At the r2SCAN+rVV10 level, the reaction C6H5O* + H* → phenol at a full inhibitor layer of phenol (bound by phenol + OH* → C6H5O* + H2O; 3.6 per nm²) on amorphous Al$_2$O$_3$ surface with an OH density of 7.2 nm⁻² (A = 1.11 nm² per cell) (remark: one patch of a glass that a learned potential made; the slab has a lower form) shows a Bader partial charge on the reacting Al atom in the transition-state structure of 2.59 e and a Bader partial charge on the reacting H atom in the transition-state structure of 0.63 e.